DFT results

Q: What does r²SCAN with a full core hole give for an O atom (neighbours Ga at 1.95 Å (which has 4 O), In at 2.15 Å (5 O), In at 2.16 Å (5 O), In at 2.62 Å (6 O)) in InGaZnO4 (amorphous, low density, 4.75 g/cm³) (melt-quench model no. 5, without defects, 1 eV smearing, energy calibration from the experimental ZnO peak position) (remark: not checked against measurements; a learned potential made the glass)?
A: The peak cross-section of the O K-edge absorption (1st of 2 peaks) is 1.35 Mb and the peak cross-section of the O K-edge absorption (2nd of 2 peaks) is 0.58 Mb.